Simulation summary

## Re2W3Ta2Lu2 (001) [I4/mmm]
r²SCAN+rVV10 results
electron work function: 3.35 eV

## MnCo3B2 [Fmm2], (110) surface
DFT-r2SCAN results
electron work function: 4.35 eV

## GaNiSb (0001) [R-3m], non-spin-polarized
DFT-r2SCAN results
electron work function: 4.56 eV

## NiCaSb2 (110) [I-42d], non-spin-polarized
r²SCAN+rVV10 results
electron work function: 3.98 eV

## MnAs2 (100) [Pa-3]
DFT-r2SCAN results
electron work function: 5.14 eV

## IrLa3C4 (20-1) [C2/m]
r²SCAN+rVV10 results
electron work function: 3.00 eV

## TcMo3V4 (101) [I4/mmm]
DFT-r2SCAN results
electron work function: 4.06 eV

## In2PtPdBa (100) [P4/nmm]
DFT-r2SCAN results
electron work function: 3.51 eV

## InY4N3 (10-12) [P6_3/mmc]
DFT-r2SCAN results
electron work function: 2.85 eV

## ZnReHf2 (110) [Fm-3m]
DFT-PBEsol results
electron work function: 4.37 eV

## xifengite (Fe5Si3), (10-10) surface plane
DFT-r2SCAN results
electron work function: 4.88 eV

## Al13Zr5Ge2 (100) [Immm]
DFT-r2SCAN results
electron work function: 4.19 eV

## Fe2GeAs [P21/c], (100) surface
DFT-r2SCAN results
electron work function: 4.96 eV

## Ti10O19 (110) [C2/m]
DFT-r2SCAN results
electron work function: 4.32 eV

## Ti3Bi [I4/mmm], (100) surface
DFT-PBEsol results
electron work function: 3.87 eV

## AlGa2Ni2 (0001) [P-3m1], non-spin-polarized
DFT-r2SCAN results
electron work function: 4.63 eV